NaB13C2 [Imma] by r2SCAN shifted to the HSE06 gap → onset of direct absorption at 1 per μm 3.75 eV, calculated onset above band gap 0.37 eV, onset of direct absorption at 10 per μm 4.41 eV, direct absorption at 589 nm 0.00 per μm, efficiency of an ideal solar cell 0.5 μm thick by direct absorption 0.4 %
orthorhombic BaCu3O4 [Cmmm, no. 65] by r2SCAN shifted to the HSE06 gap → onset of direct absorption at 1 per μm 3.29 eV, calculated onset above band gap 0.60 eV, onset of direct absorption at 10 per μm 3.29 eV, direct absorption at 589 nm 0.00 per μm, efficiency of an ideal solar cell 0.5 μm thick by direct absorption 1.8 %
monoclinic ordered Cs1.5Na0.5InBr3 [C2/m, no. 12] by r2SCAN+rVV10 shifted to the HSE06 gap → onset of direct absorption at 1 per μm 3.77 eV, calculated onset above band gap 0.35 eV, onset of direct absorption at 10 per μm 4.06 eV, direct absorption at 589 nm 0.00 per μm, efficiency of an ideal solar cell 0.5 μm thick by direct absorption 0.3 %
tetragonal magnesium carbodiimide [I-42d, no. 122] by r2SCAN shifted to the HSE06 gap → onset of direct absorption at 1 per μm 6.14 eV, calculated onset above band gap 0.68 eV, onset of direct absorption at 10 per μm 6.91 eV, direct absorption at 589 nm 0.00 per μm, efficiency of an ideal solar cell 0.5 μm thick by direct absorption 0.0 %
monoclinic TiSn(PO4)2 [P21/m, no. 11] by r2SCAN shifted to the HSE06 gap → onset of direct absorption at 1 per μm 3.16 eV, calculated onset above band gap 0.08 eV, onset of direct absorption at 10 per μm 3.22 eV, direct absorption at 589 nm 0.00 per μm, efficiency of an ideal solar cell 0.5 μm thick by direct absorption 3.0 %
monoclinic LiCmO2 [P21/c, no. 14] by r2SCAN shifted to the HSE06 gap → onset of direct absorption at 1 per μm 5.03 eV, calculated onset above band gap 0.21 eV, onset of direct absorption at 10 per μm 5.22 eV, direct absorption at 589 nm 0.00 per μm, efficiency of an ideal solar cell 0.5 μm thick by direct absorption 0.0 %
Ca2Ga2Sn2O9 [Pbcn] by r2SCAN shifted to the HSE06 gap → onset of direct absorption at 1 per μm 4.53 eV, calculated onset above band gap 0.29 eV, onset of direct absorption at 10 per μm 5.23 eV, direct absorption at 589 nm 0.00 per μm, efficiency of an ideal solar cell 0.5 μm thick by direct absorption 0.0 %
Na3Tl3MgCl8 [R-3m] by r2SCAN+rVV10 shifted to the HSE06 gap → onset of direct absorption at 1 per μm 4.63 eV, calculated onset above band gap 0.85 eV, onset of direct absorption at 10 per μm 4.75 eV, direct absorption at 589 nm 0.00 per μm, efficiency of an ideal solar cell 0.5 μm thick by direct absorption 0.0 %